Computed values

| crystal | case | theory | remark | shortest Pt–Pt bond length [Å] | maximum bond distance r_max(Pt–Pt) [Å] | bond length between surface Pt and adsorbate Mo [Å] |
|---|---|---|---|---|---|---|
| bare Pt(111) slab | surface Pt atom (bonded to 9 Pt, and to Mo of the adsorbate; 0.1 Å above the adsorbate-free surface's top heavy atom) beside intact adsorbed MoO2Cl2, coverage 0.94 per nm² | r2SCAN+rVV10 | partly dissociated, with a bond stretched by over 18% | 2.72 | 2.93 | 2.48 |